According to HSE06 on r2SCAN geometries, an In atom (bonded to 5 O; 3.69 Å from the defect) at interstitial H (charge +1; as a hydroxyl; nearest metals Ga at 2.4 Å, Ga at 2.6 Å, Zn at 2.7 Å, Zn at 2.9 Å and In at 3.2 Å) in low-density non-crystalline InGaZnO4 (mass density 4.75 g/cm³) (remark: such values missed their lab check, which had only other elements; a learned potential made the glass; the sign means little, as η is near 1) has a quadrupole coupling C_Q of ¹¹⁵In of -294 MHz.